Simulation summary

Calculations on the Si16C15O (100) surface (Pm, No. 6) with r2SCAN yield a surface energy per unit area of 2.0 J m⁻².